DFT results

Compound	Space group	System	Theory	Result
La2Au4Al3Si	P-4m2	neutral Si-on-Au antisite (site 1 of 3), 30-atom cell	r²SCAN+rVV10+SOC	density of states within about 0.4 eV of the Fermi level 0.399 states/eV per atom
trigonal Au$_2$Ga$_2$SnSr(11$\bar{2}$0)	P$\bar{3}$m1	slab thickness = 6.8 Å	r2SCAN	surface energy 0.67 J/m2
orthorhombic Mg$_2$O$_3$Sr(100)	Immm	slab thickness = 8.3 Å	HSE06	surface energy 1.47 J/m2
trigonal CrNTa(10$\bar{1}$0)	P31m	slab thickness = 4.4 Å	HSE06	calculated band gap 0.00 eV